{"compound": "NiAu3In", "space_group": "I4mm", "system": "at 20 GPa", "method": "r2SCAN", "computed band gap [eV]": 0.00}
{"compound": "ordered Ba0.25Ca0.75S", "space_group": "Cmmm", "system": "ordered, space group P-1", "method": "HSE06", "computed band gap [eV]": 3.21}
{"compound": "CH3F2NOS", "space_group": "P-1", "system": "(100)-plane biaxial strain: -1%", "method": "r2SCAN+D4", "computed band gap [eV]": 5.65}
{"compound": "CaPdInGe", "space_group": "R3m", "method": "r2SCAN", "computed band gap [eV]": 0.00}
{"compound": "MnCo7", "space_group": "Fm-3m", "system": "(001)-plane biaxial strain: +2%", "method": "WC", "computed band gap [eV]": 0.00}
{"compound": "Sn3SeTe2", "space_group": "P-3m1", "method": "WC", "computed band gap [eV]": 0.00}
{"compound": "Sn6Pb2TeSe7", "space_group": "I4/mmm", "method": "r2SCAN", "computed band gap [eV]": 0.00}
{"compound": "Co3Rh5", "space_group": "P4/mmm", "method": "HSE06", "computed band gap [eV]": 0.00}